Simulation summary

| formula | symmetry | functional | result |
|---|---|---|---|
| ordered Cs₀.₅Li₀.₅Br | P4/nmm | r2SCAN+rVV10 | Cs root mean square displacement (1D RMSD) at 298 K 0.171 Å; Li root mean square displacement (1D RMSD) at 298 K 0.183 Å; Br root mean square displacement (1D RMSD) at 298 K 0.170 Å |
| Ca3 S1 Te2 | P3̄m1 | r2SCAN+rVV10 | Ca root mean square displacement (1D RMSD) at 298 K 0.102 Å; Te root mean square displacement (1D RMSD) at 298 K 0.095 Å; S root mean square displacement (1D RMSD) at 298 K 0.096 Å |
| anti-Ruddlesden-Popper Ca₄Sb₂O | I4/mmm | r2SCAN+rVV10 | Ca root mean square displacement (1D RMSD) at 298 K 0.101 Å; Sb root mean square displacement (1D RMSD) at 298 K 0.090 Å; O root mean square displacement (1D RMSD) at 298 K 0.139 Å |
| Br1 Cr1 O3 Sr2 | P4/nmm | r2SCAN+U+rVV10 | Sr root mean square displacement (1D RMSD) at 298 K 0.080 Å; Cr root mean square displacement (1D RMSD) at 298 K 0.064 Å; O root mean square displacement (1D RMSD) at 298 K 0.088 Å; Br root mean square displacement (1D RMSD) at 298 K 0.098 Å |